How well do first-principles methods describe rhombohedral TbOF?

Lattice constant c: calculated: GGA-PBEsol 19.1 Å | lab: 19.15 Å (rhombohedral); 19.13 Å (rhombohedral, hexagonal axes)
Lattice constant a: calculated: GGA-PBEsol 3.8 Å | lab: 3.841 Å (rhombohedral); 3.844 Å (rhombohedral, hexagonal axes)